{"compound": "ZrTiVTe6", "space_group": "Cm, monoclinic", "method": "rVV10", "remark": "not the ground state", "average volume per atom [Å³ per atom]": 29.4}